Computed values

Crystal	Space group	System	Theory	Remark	Result
Sc4PAsBi2	No. 10	pressure: 1.5 GPa	LDA	-	volume 21.3 Å³ per atom
YHTe2	No. 11	-	HSE06+D3	-	volume 30.3 Å³ per atom
RuAu3	Cmmm	on the lattice of RuRh3	HSE	-	density of states N(E) averaged over approximately E_F ± 0.2 eV 0.482 states/eV per atom; ⟨v_F⟩ 5.073 10⁵ m/s
Zn2HfSiO6	No. 146	-	GGA-PBEsol	doubtful: two programs disagree under PBEsol	static dielectric constant 28.2
Y3As2Bi	No. 164	-1.6% (0001) biaxial strain	PET-OMat-S (machine-learned potential)	-	lowest zone-center optical phonon frequency (negative if imaginary) 77.15 cm^-1
Sr2TlInBr5Cl	P1	-	LDA	doubtful: it includes the strain energy of another functional's geometry	energy of mixing ΔE_mix (reference states: Sr2TlInBr6 and Sr2TlInCl6, both in space group R3) 0.518 meV per atom
LaCuSnS3	No. 40	-	PET-OMat-S (machine-learned potential)	without LO-TO splitting	highest-frequency Γ mode without LO–TO splitting 275 cm^-1
Ba2ZnNAs	No. 11	-	GGA-PBEsol	-	volume 25.2 Å³ per atom